Calculated properties

crystal & symmetry & case & functional & remark & result \\
\hline
hydroxylated m-HfO$_{2}$($\bar{1}$11) slab with 2.3 singly coordinated and 2.3 bridge-bonded OH groups per nm² of surface & - & C atom (bonded to 3 H and O; one of 3 alike) of intact adsorbed Si(nPr)(OMe)3, θ = 0.76 nm⁻² & HSE06 ΔSCF on r²SCAN+rVV10 geometries & not checked against measurements & core-level C 1s binding-energy shift (relative to C bonded to 3 H and O in gaseous Si(nPr)(OMe)3) -0.82 eV \\
SiH$_{2}$I$_{2}$/β-Ga$_{2}$O$_{3}$(010) adsorption system, bare surface & - & undissociated, 0.73 molecules/nm² & HSE06-D3//r²SCAN+rVV10 & not checked against measurements; partly dissociated, with a bond stretched by over 18%; the surface is metastable, as it has a lower form; at best metastable, as a reacted form is lower in r2SCAN+rVV10 & adsorption energy (negative if bound) -2.18 eV \\
clean Ru(0001) surface & - & reaction Ta(NtBu)(NMe2)3 → Ta(NtBu)(NMe2)2* + NMe2* (Ta(NtBu)(NMe2)3 = (tert-butylimido)tris(dimethylamido)tantalum) at a full inhibitor layer of (dimethylamino)trimethylsilane (bound by SiMe3(NMe2) → SiC5H14N* + ½ H2; 1.9 per nm²), less one molecule per cell,, 1.57 nm² periodic slab, gas held at 10 Pa & transition-state theory on r²SCAN+rVV10 & not checked against measurements; an unconfirmed saddle; the product can fall back, so it assumes a further step that takes 1 s; with estimated vibrations & log10 of the net rate per site in s⁻¹, ignoring competing reactions (150 °C) -1.1; log10 of the net rate per site in s⁻¹, ignoring competing reactions (250 °C) -0.8; log10 of the net rate per site in s⁻¹, ignoring competing reactions (350 °C) -0.6 \\
the gas-phase reaction MoH2Cp2 + HOSiH2OSiH2OH → MoH(OSiH2OSiH2OH)Cp2 + H2 & - & path: proton relay through the neighboring OH; second reactant: a molecular model of a pair of neighbouring silanols; surface modeled: silica & PW6B95-D3(BJ)//ωB97X-D3(BJ) & not checked against measurements; the direct proton transfer may be lower & activation enthalpy at 298 K (from separated reactants, singlet path) 141.7 kJ/mol \\
amorphous Si3N4 with 4.3 NH2 and 4.3 NH per nm² & - & reaction N-H* + ZrCp(NMe2)3 → N-Zr(NMe2)3* + CpH (ZrCp(NMe2)3 = (cyclopentadienyl)tris(dimethylamido)zirconium), 1.16 nm² cell & HSE06-D3(BJ)//r²SCAN+rVV10 & not checked against measurements; includes a surface proton's move; its edge-sharing tetrahedra may be unusually reactive; one patch of a glass that a learned potential made; the slab has a lower form & reaction energy (from the separated reactants to the adsorbed products) -0.90 eV; reaction energy (from the separated reactants to the separated products) -0.33 eV; desorption energy of the gaseous product 0.57 eV \\
cubic boron monoarsenide & F$\bar{4}$3m & interstitial Cu ($\mathrm{Cu_{i}}$), in the q = +1 charge state & r2SCAN & - & distance from Cu to B (the 4 nearest B) 2.14 Å; stretching force constant between Cu and B (the 4 nearest B) 3.9 eV/Å²; distance from Cu to As (the 6 nearest As) 2.49 Å; stretching force constant between Cu and As (the 6 nearest As) 3.6 eV/Å² \\
intermediate of the gas-phase reaction Hf(CH3O)3Cp + Si(NH2)4 → Hf(CH3O)3(NH2) + Si(NH2)3(cyclo[CHCHCHCHCH]) & - & singlet, with both the old and the new bonds; second reactant: a molecular model of an amino group; surface modeled: silicon nitride & ωB97X-D3(BJ) & - & Si-C distance (bond that the reaction forms) 1.97 Å; Si-C Mayer bond order (bond that the reaction forms) 0.84 \\
cubic Laves phase ZrNi$_{2}$ & - & after r2SCAN structural relaxation & HSE06 & the lattice has imaginary phonons at 295 K in one or more functionals & mean Fermi velocity 3.55 ×10⁵ m/s \\
H-saturated Si(100)-2×1 (two H per dimer, one on each Si) & - & band of the wag of CH2 bonded to two C (one mode per cell) at the reacting site after the step Si-H* + Si(nPr)Cl3 → Si-Si(nPr)Cl2* + HCl, cell area 1.2 nm² & r²SCAN+rVV10 & not checked against measurements; this method's intensities are noisy on Si and Ge, and weak ones by twofold or more; the product may have lower forms & infrared intensity (per cell, field normal to the surface) 0.3 km/mol \\
an extra C atom in amorphous Ti42Si8N50 & - & mean over cells, without zero-point energy & PBEsol on rescaled r²SCAN geometries & not checked against measurements; a site's energy may be too low, if the glass itself settled; a learned potential made the glass & solution energy at the most stable site (per atom, from diamond) -0.54 eV \\
SiF$_{4}$ adsorption on clean P4_2/mnm SnO$_{2}$(110) & - & coverage 0.78 per nm², reacted: split into SiF3 (on O and Sn) and F (on Sn), 1 Si-F bond opened & r²SCAN+rVV10 & not checked against measurements; depends on the slab's thickness; other products may be lower & reactive adsorption energy from the gas (negative if exothermic) -2.25 eV \\
aluminium (Al) & Fm$\bar{3}$m & under uniaxial strain perpendicular to (111), in-plane lattice parameters fixed & r2SCAN & past the first instability in r2SCAN & true tensile stress (at 18% tensile strain) 12.5 GPa; true tensile stress (at 21% tensile strain) 12.7 GPa; true tensile stress (at 24% tensile strain) 12.7 GPa; true tensile stress (at 27% tensile strain) 12.4 GPa \\